Task: estimate the r2SCAN meta-GGA result for V6IrPt (Pm-3).
Answer: electrons per atom (filled shells, V 3d) 4.0, band centre from the Fermi level (filled shells, V 3d) -2.00 eV, electrons per atom (filled shells, Ir 5d) 7.8, band centre from the Fermi level (filled shells, Ir 5d) -4.11 eV, electrons per atom (filled shells, Pt 5d) 8.7 and band centre from the Fermi level (filled shells, Pt 5d) -5.04 eV

Q: What does r²SCAN+rVV10 give for orthorhombic NpPo4Tb (Imm2)?
A: The electrons per atom (filled shells, Tb 5d) is 2.0, the band centre from the Fermi level (filled shells, Tb 5d) is -2.17 eV, the electrons per atom (filled shells, Np 6d) is 2.2, the band centre from the Fermi level (filled shells, Np 6d) is -2.73 eV, the electrons per atom (filled shells, Np 5f) is 4.1 and the band centre from the Fermi level (filled shells, Np 5f) is -0.73 eV.

Task: estimate the r2SCAN meta-GGA result for monoclinic CeCrOS2 (C2/m).
Answer: electrons per atom (filled shells, Ce 5d) 1.3, band centre from the Fermi level (filled shells, Ce 5d) -4.63 eV, electrons per atom (filled shells, Ce 4f) 1.2, band centre from the Fermi level (filled shells, Ce 4f) -0.60 eV, electrons per atom (filled shells, Cr 3d) 4.4 and band centre from the Fermi level (filled shells, Cr 3d) -3.08 eV

Q: What does r²SCAN+U give for cubic Co3Cu4O12Y (Im-3)?
A: The electrons per atom (filled shells, Y 4d) is 1.1, the band centre from the valence band top (filled shells, Y 4d) is -3.60 eV, the electrons per atom (filled shells, Cu 3d) is 8.9, the band centre from the valence band top (filled shells, Cu 3d) is -3.72 eV, the electrons per atom (filled shells, Co 3d) is 7.0 and the band centre from the valence band top (filled shells, Co 3d) is -3.53 eV.

Q: What does r2SCAN meta-GGA give for tetragonal CeN6Sr2Ta2 (I4/mmm)?
A: The electrons per atom (filled shells, N 2p) is 4.2 and the band centre from the valence band top (filled shells, N 2p) is -2.34 eV.

Q: What does r2SCAN meta-GGA give for ScCoSn (P4/nmm)?
A: The electrons per atom (filled shells, Sn 5p) is 3.3 and the band centre from the Fermi level (filled shells, Sn 5p) is -2.77 eV.

Task: estimate the r2SCAN meta-GGA result for trigonal AgF9Li2Rb3 (P-3m1).
Answer: electrons per atom (filled shells, Rb 4p) 6.0, band centre from the Fermi level (filled shells, Rb 4p) -7.42 eV, electrons per atom (filled shells, Ag 4d) 8.7, band centre from the Fermi level (filled shells, Ag 4d) -5.20 eV, electrons per atom (filled shells, F 2p) 5.7 and band centre from the Fermi level (filled shells, F 2p) -2.08 eV

Q: What does r2SCAN meta-GGA give for orthorhombic Au4CaSi2 (Cmmm)?
A: The electrons per atom (filled shells, Au 5d) is 9.7, the band centre from the Fermi level (filled shells, Au 5d) is -5.07 eV, the electrons per atom (filled shells, Si 3p) is 3.3 and the band centre from the Fermi level (filled shells, Si 3p) is -4.17 eV.

Task: estimate the r2SCAN meta-GGA result for orthorhombic AlCa3Zn (Cmcm).
Answer: electrons per atom (filled shells, Zn 3d) 10, band centre from the Fermi level (filled shells, Zn 3d) -7.15 eV, electrons per atom (filled shells, Al 3p) 3.5 and band centre from the Fermi level (filled shells, Al 3p) -1.16 eV

Q: What does r²SCAN+rVV10 give for monoclinic C6H4Cl2MnN2 (P21/c)?
A: The electrons per atom (filled shells, H 1s) is 0.7, the band centre from the valence band top (filled shells, H 1s) is -6.58 eV, the electrons per atom (filled shells, Cl 3p) is 5.6 and the band centre from the valence band top (filled shells, Cl 3p) is -2.99 eV.

Q: What does r²SCAN+rVV10 give for SeI2Br6 (C2/c)?
A: The electrons per atom (filled shells, Se 4p) is 3.4, the electrons per atom (filled shells, I 5p) is 4.8, the band centre from the valence band top (filled shells, I 5p) is -1.97 eV, the electrons per atom (filled shells, Br 4p) is 5.2 and the band centre from the valence band top (filled shells, Br 4p) is -2.03 eV.

Q: What does r2SCAN meta-GGA give for rhombohedral CaO3Zr (R-3c)?
A: The electrons per atom (filled shells, Zr 4d) is 1.8, the band centre from the valence band top (filled shells, Zr 4d) is -2.70 eV, the electrons per atom (filled shells, O 2p) is 5.1 and the band centre from the valence band top (filled shells, O 2p) is -1.58 eV.

Q: What does r2SCAN meta-GGA give for orthorhombic CaInZn10 (Pmmm)?
A: The electrons per atom (filled shells, Zn 3d) is 10, the band centre from the Fermi level (filled shells, Zn 3d) is -7.85 eV, the electrons per atom (filled shells, In 5s) is 1.8, the band centre from the Fermi level (filled shells, In 5s) is -5.14 eV, the electrons per atom (filled shells, In 5p) is 2.9 and the band centre from the Fermi level (filled shells, In 5p) is -3.51 eV.

Q: What does r2SCAN meta-GGA give for orthorhombic Au3Ga (Cmcm)?
A: The electrons per atom (filled shells, Au 5d) is 9.7, the band centre from the Fermi level (filled shells, Au 5d) is -4.74 eV, the electrons per atom (filled shells, Ga 4s) is 1.4, the band centre from the Fermi level (filled shells, Ga 4s) is -6.98 eV, the electrons per atom (filled shells, Ga 4p) is 2.4 and the band centre from the Fermi level (filled shells, Ga 4p) is -4.35 eV.

Task: estimate the r²SCAN+rVV10 result for Ba3Ce2UP6 (C2/m).
Answer: electrons per atom (filled shells, U 5f) 2.7, band centre from the Fermi level (filled shells, U 5f) -0.94 eV, electrons per atom (filled shells, P 3p) 4.1 and band centre from the Fermi level (filled shells, P 3p) -1.70 eV

Task: estimate the r2SCAN meta-GGA result for orthorhombic IrMoNi (Imm2).
Answer: electrons per atom (filled shells, Mo 4d) 5.2, band centre from the Fermi level (filled shells, Mo 4d) -3.11 eV, electrons per atom (filled shells, Ni 3d) 8.8, band centre from the Fermi level (filled shells, Ni 3d) -1.85 eV, electrons per atom (filled shells, Ir 5d) 7.9 and band centre from the Fermi level (filled shells, Ir 5d) -3.54 eV

Q: What does r²SCAN+rVV10 give for orthorhombic Lu2PbSe4 (Pnma)?
A: The electrons per atom (filled shells, Se 4p) is 4.7 and the band centre from the valence band top (filled shells, Se 4p) is -2.04 eV.

Q: What does r2SCAN meta-GGA give for tetragonal BaInLi (I4/mmm)?
A: The electrons per atom (filled shells, Ba 5p) is 6.0, the band centre from the Fermi level (filled shells, Ba 5p) is -14.45 eV, the electrons per atom (filled shells, In 5s) is 1.5, the band centre from the Fermi level (filled shells, In 5s) is -5.08 eV, the electrons per atom (filled shells, In 5p) is 3.2 and the band centre from the Fermi level (filled shells, In 5p) is -1.11 eV.

Q: What does r2SCAN meta-GGA give for tetragonal Au4Ba2Ga3Zn (P-4m2)?
A: The electrons per atom (filled shells, Ga 4s) is 1.6, the band centre from the Fermi level (filled shells, Ga 4s) is -6.15 eV, the electrons per atom (filled shells, Ga 4p) is 2.6 and the band centre from the Fermi level (filled shells, Ga 4p) is -2.81 eV.

Q: What does r2SCAN meta-GGA give for tetragonal CaCl4F4Pb3 (P4mm)?
A: The electrons per atom (filled shells, F 2p) is 5.7 and the band centre from the valence band top (filled shells, F 2p) is -3.25 eV.

Q: What does r²SCAN+U give for rhombohedral Ba4Mn3O12Yb (R-3m)?
A: The electrons per atom (filled shells, Ba 5p) is 5.9, the band centre from the Fermi level (filled shells, Ba 5p) is -10.59 eV, the electrons per atom (filled shells, Yb 5d) is 1.5, the band centre from the Fermi level (filled shells, Yb 5d) is -2.82 eV, the electrons per atom (filled shells, Yb 4f) is 12.9 and the band centre from the Fermi level (filled shells, Yb 4f) is -2.07 eV.

Task: estimate the r2SCAN meta-GGA result for Sc4AuIn3 (P4/mmm).
Answer: electrons per atom (filled shells, Sc 3d) 1.9, band centre from the Fermi level (filled shells, Sc 3d) -1.73 eV, electrons per atom (filled shells, Au 5d) 9.6, band centre from the Fermi level (filled shells, Au 5d) -5.27 eV, electrons per atom (filled shells, In 5s) 1.2 and band centre from the Fermi level (filled shells, In 5s) -5.95 eV

Q: What does r2SCAN meta-GGA give for cubic Cr4MoRu (F-43m)?
A: The electrons per atom (filled shells, Mo 4d) is 5.2, the band centre from the Fermi level (filled shells, Mo 4d) is -2.42 eV, the electrons per atom (filled shells, Cr 3d) is 5.1, the band centre from the Fermi level (filled shells, Cr 3d) is -2.22 eV, the electrons per atom (filled shells, Ru 4d) is 7.2 and the band centre from the Fermi level (filled shells, Ru 4d) is -2.73 eV.

Task: estimate the r2SCAN meta-GGA result for tetragonal AsSc5Si2 (I4/mcm).
Answer: electrons per atom (filled shells, As 4p) 4.1 and band centre from the Fermi level (filled shells, As 4p) -3.55 eV

Q: What does r²SCAN+rVV10 give for C12H10N2O4SZn (C2/c)?
A: The electrons per atom (filled shells, C 2p) is 2.8, the band centre from the valence band top (filled shells, C 2p) is -4.93 eV, the electrons per atom (filled shells, O 2p) is 5.0, the band centre from the valence band top (filled shells, O 2p) is -2.83 eV, the electrons per atom (filled shells, S 3p) is 1.2 and the band centre from the valence band top (filled shells, S 3p) is -6.04 eV.

Task: estimate the r2SCAN meta-GGA result for tetragonal Cu2Ge4TiZr (P4mm).
Answer: electrons per atom (filled shells, Zr 4d) 3.2, band centre from the Fermi level (filled shells, Zr 4d) -2.27 eV, electrons per atom (filled shells, Ti 3d) 3.0, band centre from the Fermi level (filled shells, Ti 3d) -1.70 eV, electrons per atom (filled shells, Cu 3d) 9.7 and band centre from the Fermi level (filled shells, Cu 3d) -3.38 eV

Task: estimate the r2SCAN meta-GGA result for double perovskite Ca3O6W.
Answer: electrons per atom (filled shells, W 5d) 3.0, band centre from the valence band top (filled shells, W 5d) -3.89 eV, electrons per atom (filled shells, O 2p) 5.1 and band centre from the valence band top (filled shells, O 2p) -1.77 eV

Q: What does r2SCAN meta-GGA give for triclinic CCaCo (P-1)?
A: The electrons per atom (filled shells, Co 3d) is 7.8, the band centre from the Fermi level (filled shells, Co 3d) is -2.67 eV, the electrons per atom (filled shells, C 2p) is 3.6 and the band centre from the Fermi level (filled shells, C 2p) is -4.38 eV.

Task: estimate the r²SCAN+rVV10 result for triclinic I10IrY6 (P-1).
Answer: electrons per atom (filled shells, Y 4d) 2.0, band centre from the valence band top (filled shells, Y 4d) -3.06 eV, electrons per atom (filled shells, Ir 5d) 7.8, band centre from the valence band top (filled shells, Ir 5d) -2.91 eV, electrons per atom (filled shells, I 5p) 5.3 and band centre from the valence band top (filled shells, I 5p) -4.15 eV

Q: What does r²SCAN+rVV10 give for triclinic C6H15NO2 (P-1)?
A: The electrons per atom (filled shells, N 2p) is 3.9 and the band centre from the valence band top (filled shells, N 2p) is -6.66 eV.

Task: estimate the r2SCAN meta-GGA result for hexagonal Al6LaNi4 (P-6m2).
Answer: electrons per atom (filled shells, Al 3p) 2.2 and band centre from the Fermi level (filled shells, Al 3p) -3.71 eV

Q: What does r2SCAN meta-GGA give for Hf4AuInC2 (P-6m2)?
A: The electrons per atom (filled shells, In 5p) is 2.3, the band centre from the Fermi level (filled shells, In 5p) is -2.64 eV, the electrons per atom (filled shells, C 2p) is 3.3 and the band centre from the Fermi level (filled shells, C 2p) is -3.59 eV.